{"compound": "bare (010) β-Ga2O3", "system": "surface Ga atom (bonded to H and 3 O; level with the adsorbate-free surface's top heavy atom) beside reacted SiH(NMe2)3 (split into C4H12N2Si (on Ga and O), H (on Ga) and C2H6N (on Ga)), surface concentration Γ = 0.73 nm⁻²", "method": "r²SCAN on r²SCAN+rVV10 geometries", "remark": "the surface is metastable, as it has a lower form; other products may be lower", "ground-state Bader charge of Ga [e]": 1.65, "Bader charge of Ga with the core hole (hole charge included) [e]": 2.03}